DFT results

HSE06 predicts that interstitial O in amorphous In-Ga-Zn oxide (In:Ga:Zn = 1:3:6) (at a site where it rests at charge 0 as a peroxide ion, with O bonded to Zn at 2.04 Å, In at 2.27 Å, Zn at 2.34 Å, and O bonded to Zn at 1.99 Å, Zn at 2.12 Å) (remark: a learned potential made the glass; not checked against measurements, and a related check on crystals missed; a single hole may be bound too weakly; one site in one model) has a U_eff of -0.38 eV. HISS gives N on O's site in amorphous In-Zn oxide (In:Zn = 5:1) (mean over sites) (remark: a learned potential made the glass; not checked against measurements, and a related check on crystals missed; a single hole may be bound too weakly) a U_eff of 0.18 eV. r2SCAN gives H_i near the SiO2/Si-strained Si0.75Ge0.25(001) interface (Si0.75Ge0.25, 0.9 Å from interface 2, bonding to Si: 2 at charge +1, 1 at charge -1) (remark: one site in one model; the same calculation in HSE06 missed its lab check) an effective Hubbard correlation energy U of the defect at charge 0 of -0.24 eV. DD-PBE0 predicts that N_O in amorphous In-Ga-Zn-O (In:Ga:Zn = 1:4:1) (at an O position whose bonds measured 1.82 and 1.83 Å to Ga and 2.02 Å to Zn before the defect was introduced) (remark: a learned potential made the glass; not checked against measurements, and a related check on crystals missed; a single hole may be bound too weakly; one site in one model; includes a lasting rearrangement of the glass) has a U_eff of 0.83 eV. HISS gives an interstitial O2 molecule in amorphous InGaZnO4 (at a site beside a void where it rests at charge 0 as a triplet O2 molecule, with O bonded to no metal, and O bonded to Zn at 2.25 Å) (remark: a learned potential made the glass; not checked against measurements, and a related check on crystals missed; one site in one model) a U_eff of 0.41 eV. HISS predicts that interstitial O in non-crystalline In-Ga oxide of metal ratio In:Ga = 3:1 (site of a peroxide dumbbell at defect charge 0, one O lying 1.90 Å from Ga and 2.24 and 2.45 Å from two In, its partner 2.18 and 2.28 Å from two In) (remark: a learned potential made the glass; not checked against measurements, and a related check on crystals missed; a single hole may be bound too weakly; one site in one model) has a U_eff of -1.47 eV. HISS predicts that an O vacancy near the interface of amorphous Al2O3 on amorphous InGaZn4O7 (5.1 Å into the amorphous Al2O3 from interface 2, at a site bonded to 3 Al) (remark: one site in one model; a lower structure may be missing; the same calculation in HSE06 missed its lab check) has an effective Hubbard correlation energy U of the defect at charge +1 of -1.07 eV. r2SCAN gives interstitial O in non-crystalline Ga-Zn oxide of metal ratio Ga:Zn = 5:1 (at a site where it rests at charge 0 as a peroxide ion, with O bonded to Ga at 1.82 Å, and O bonded to Zn at 1.92 Å, Ga at 1.92 Å) (remark: a learned potential made the glass; not checked against measurements, and a related check on crystals missed; a single hole may be bound too weakly; one site in one model) a U_eff of 0.20 eV. r2SCAN predicts that an interstitial O2 molecule in a-InZnO with In:Zn = 2:1 (site by a void, relaxed structure for q = 0: triplet O2, zero metal coordination on each O) (remark: a learned potential made the glass; not checked against measurements, and a related check on crystals missed; one site in one model; in a larger cell the conduction band may take its electrons) has a U_eff of 0.88 eV. r2SCAN predicts that interstitial H near the interface of amorphous Al2O3 on amorphous InGa3Zn2O8 (2.6 Å into the amorphous Al2O3 from interface 1, bonded to 1 O at charge +1, bonded to 1 Al at charge -1) (remark: one site in one model; the same calculation in HSE06 missed its lab check) has an effective Hubbard correlation energy U of the defect at charge 0 of -3.22 eV. r2SCAN predicts that a Si monovacancy near the SiO2/Si(001) interface (model 3) (depth 2.0 Å in Si (interface 2), site coordinated by 4 Si) (remark: one site in one model; a nearby site is lower; a lower state of another sort isn't counted; the defect moves or rebonds away from this site; includes a wider rearrangement of the stack; not converged with the cell's size; the same calculation in HSE06 missed its lab check) has an effective Hubbard correlation energy U of the defect at charge +1 of -1.35 eV. r2SCAN gives O interstitial in amorphous In-Ga-Zn-O (In:Ga:Zn = 2:1:3) (at a site where it rests at charge 0 as a peroxide ion, with O bonded to Zn at 1.90 Å, Zn at 2.05 Å, and O bonded to Zn at 2.08 Å, Zn at 2.12 Å, In at 2.14 Å) (remark: a learned potential made the glass; not checked against measurements, and a related check on crystals missed; a single hole may be bound too weakly; one site in one model) a U_eff of -0.10 eV. DD-PBE0 predicts that an interstitial O2 molecule in a-GaZnO with Ga:Zn = 1:2 (site by a void, relaxed structure for q = 0: triplet O2, zero metal coordination on each O) (remark: a learned potential made the glass; not checked against measurements, and a related check on crystals missed; one site in one model) has a U_eff of -0.12 eV. DD-PBE0 predicts that nitrogen substituting for oxygen in amorphous indium zinc oxide with In:Zn = 1:2 (mean across sites) (remark: a learned potential made the glass; not checked against measurements, and a related check on crystals missed; a single hole may be bound too weakly) has a U_eff of -0.22 eV. r2SCAN gives an unsaturated bond on a Si atom bonded to three other Si atoms, close to the interface of Al2O3 on Si(001) (distance from interface 1 0.9 Å, within Si, upper (001) face adjoining Al2O3) (remark: one site in one model; the same calculation in HSE06 failed its lab check) an effective Hubbard correlation energy U of the defect at charge 0 of 0.58 eV. DD-PBE0 gives N on O's site in amorphous In-Zn oxide (In:Zn = 1:5) (at an O site originally bonded to Zn at 1.94 Å, Zn at 1.96 Å, Zn at 1.96 Å, Zn at 2.03 Å) (remark: a learned potential made the glass; not checked against measurements, and a related check on crystals missed; a single hole may be bound too weakly; one site in one model) a U_eff of -0.06 eV. r2SCAN gives self-trapped holes (a peroxide at charge +2) in amorphous In-Zn oxide (In:Zn = 1:3) (on atoms within a few Å of an O site at the top of the valence band, originally bonded to Zn at 1.96 Å, Zn at 2.03 Å, In at 2.17 Å, In at 2.18 Å) (remark: a learned potential made the glass; not checked against measurements, and a related check on crystals missed; a single hole may be bound too weakly; one site in one model; a lower form of another sort isn't counted; the holes would rather be in the valence band) a U_eff of -0.43 eV. r2SCAN predicts that an interstitial O2 molecule in a-GaZnO with Ga:Zn = 2:1 (adjacent to a void, where the 0 charge state is a spin-triplet O2 molecule with one O coordinated to Zn at 2.34 Å and the other to no cation) (remark: a learned potential made the glass; not checked against measurements, and a related check on crystals missed; one site in one model; includes a lasting rearrangement of the glass) has a U_eff of 0.35 eV. HSE06 predicts that an N vacancy near the interface of SiO2 on GaN(1-100) (1.8 Å into the GaN from interface 2, at a site bonded to 4 Ga) (remark: one site in one model; the defect moves or rebonds away from this site; this method missed its lab check) has an effective Hubbard correlation energy U of the defect at charge 0 of -1.02 eV. HISS gives a near-interface Si DB (back bonds to 2 Si + 1 O) in HfO2/SiO2/Si(001) model 2 (distance from interface 1 0.6 Å, within Si, upper (001) face adjoining SiO2) (remark: one site in one model; the same calculation in HSE06 failed its lab check) an effective Hubbard correlation energy U of the defect at charge 0 of 1.09 eV. HISS predicts that a Si vacancy near the interface of coherently strained Si0.75Ge0.25 on a Si(001) substrate (0.7 angstroms inside the Si0.75Ge0.25 from interface 1, at a site with 1 Ge and 3 Si bonds) (remark: one site in one model; the same calculation in HSE06 missed its lab check) has an effective Hubbard correlation energy U of the defect at charge +1 of 0.26 eV, an effective Hubbard correlation energy U of the defect at charge 0 of 0.50 eV and an effective Hubbard correlation energy U of the defect at charge -1 of 0.39 eV. TASK predicts that V_N near the Al2O3/GaN(0001) interface (1.5 Å into GaN from interface 1, Ga-polarity (0001) face of GaN touching Al2O3, 4 bonds to Ga) (remark: one site in one model; not converged with the cell's size; the same calculation in HSE06 missed its lab check) has an effective Hubbard correlation energy U of the defect at charge -1 of 1.51 eV and an effective Hubbard correlation energy U of the defect at charge -2 of -0.01 eV. HSE06 predicts that the peroxide state of self-trapped holes (charge +2) in amorphous Ga-Zn oxide with cation ratio Ga:Zn = 1:1 (localized within a few Å of an O site at the valence band maximum, originally coordinated by three Zn at 1.89, 1.90 and 1.91 Å) (remark: a learned potential made the glass; not checked against measurements, and a related check on crystals missed; a single hole may be bound too weakly; one site in one model; a lower form of another sort isn't counted) has a U_eff of -0.28 eV. TASK predicts that a Si dangling bond backed by three C near the nitrided SiO2/4H-SiC interface on the polar faces (0.7 Å into the 4H-SiC from interface 1, the Si face, (0001), of 4H-SiC against nitrided SiO2) (remark: one site in one model; the same calculation in HSE06 failed its lab check) has an effective Hubbard correlation energy U of the defect at charge 0 of 1.45 eV. HSE06 gives O vacancy near the amorphous HfO2/amorphous In2O3 interface (at a depth of 6.5 Å in amorphous In2O3 from interface 1, 4-fold coordinated by In) (remark: one site in one model; a charge may be bound only by the small cell; a lower structure may be missing; this method missed its lab check) an effective Hubbard correlation energy U of the defect at charge +1 of -0.05 eV. HSE06 predicts that interstitial H near the interface of amorphous Al2O3 on amorphous In3GaZn2O8 (3.2 Å into the amorphous Al2O3 from interface 1, bonded to 1 O at charge +1, bonded to 3 Al at charge -1) (remark: one site in one model; this method missed its lab check) has an effective Hubbard correlation energy U of the defect at charge 0 of -3.17 eV. HISS predicts that N on O's site in amorphous In-Ga-Zn oxide (In:Ga:Zn = 2:2:1) (at an O site originally bonded to Zn at 1.91 Å, In at 2.14 Å, In at 2.18 Å, In at 2.25 Å) (remark: a learned potential made the glass; not checked against measurements, and a related check on crystals missed; a single hole may be bound too weakly; one site in one model) has a U_eff of 0.79 eV. r2SCAN gives interstitial O near the a-SiO2/a-InGaZnO4 interface (a-InGaZnO4 side, 3.0 Å from interface 2, nearest neighbors 1 In and 1 O (q = +1), 3 In (q = -2)) (remark: one site in one model; includes a wider rearrangement of the stack; the same calculation in HSE06 missed its lab check) an effective Hubbard correlation energy U of the defect at charge 0 of 1.50 eV. r²SCAN+rVV10 predicts that S on O's site near the interface of amorphous Al2O3 on monolayer MoS2 (at a depth of 1.0 Å in amorphous Al2O3 from interface 1, 3-fold coordinated by Al) (remark: one site in one model; includes a wider rearrangement of the stack; not converged with the cell's size; the same calculation in HSE06 missed its lab check) has an effective Hubbard correlation energy U of the defect at charge +1 of -0.20 eV. HSE06 gives N_O in amorphous In-Ga-Zn-O (In:Ga:Zn = 5:1:6) (at an O position whose bonds measured 1.90 and 1.93 Å to Zn and 2.09 Å to In before the defect was introduced) (remark: a learned potential made the glass; not checked against measurements, and a related check on crystals missed; a single hole may be bound too weakly; one site in one model) a U_eff of 0.26 eV. HSE06 gives interstitial O in non-crystalline In-Ga oxide of metal ratio In:Ga = 1:2 (at a site where it rests at charge 0 as a peroxide ion, with O bonded to Ga at 1.90 Å, Ga at 1.97 Å, and O bonded to In at 2.15 Å, In at 2.26 Å) (remark: a learned potential made the glass; not checked against measurements, and a related check on crystals missed; a single hole may be bound too weakly; one site in one model) a U_eff of -0.71 eV. HISS predicts that interstitial O near the a-HfO2/a-InGaZn4O7 interface (depth 7.1 Å in a-InGaZn4O7 from interface 1, coordination: 1 In + 1 O + 1 Zn (q = 0), 1 Ga + 1 In + 1 Zn (q = -2)) (remark: one site in one model; the defect moves or rebonds away from this site; not converged with the cell's size; the same calculation in HSE06 missed its lab check) has an effective Hubbard correlation energy U of the defect at charge -1 of -0.80 eV.